DFT results

With r²SCAN, we obtain for LaPO in P2$_{1}$/m a density of 4.91 g/cm³, an energy above competing phases of 47 meV/atom, a cohesive energy of 5.90 eV/atom and a states at Fermi level of 0.04 per eV per atom. Calculations on NiSn(BO$_{3}$)$_{2}$ in R$\bar{3}$ with r²SCAN yield a density of 5.19 g/cm³, an energy above competing phases of -30 meV/atom and a cohesive energy of 5.84 eV/atom. Calculations on MgBe$_{2}$Se$_{3}$ in Cmc2$_{1}$ with r2SCAN+rVV10 yield a density of 3.91 g/cm³, an energy above competing phases of 62 meV/atom and a cohesive energy of 4.01 eV/atom. Calculations on K2FeO4 in Pnma with r²SCAN yield a density of 2.89 g/cm³, an energy above competing phases of -99 meV/atom and a cohesive energy of 4.10 eV/atom. Measurements on it find a density of 2.829 g/cm³.